First-principles data

## (0001) face of alpha-quartz SiO₂ bearing 9.7 fluorine atoms per square nanometer, etch step (*O)2SiF2 + FNO(g) → (*O)SiF3 + *ONO (FNO breaking the Si-O back bond), 1.44 nm² surface cell
r2SCAN+rVV10 results
remark: not checked against measurements
energy of adsorption before reaction (negative = favourable): -0.24 eV
energy change on forming the product from the separated reactants: 0.13 eV

## Si(100)-(2×1), with one Cl on each dimer atom, etch step (*Ge)2(*GeCl)SiCl + Cl2(g) → (*Ge)2SiCl2 + *GeCl2 (Cl2 breaking the Si-Ge dimer bond; Ge in place of three of the site's Si neighbours), 1.18 nm² cell
RPBE//r2SCAN+rVV10 results
remark: not checked against measurements
adsorption energy of the reactant in the initial state, negative when bound: 0.12 eV
energy of the product relative to the separated reactants: 0.19 eV
lowest reaction energy found among the sites, separated reactants to product: 0.01 eV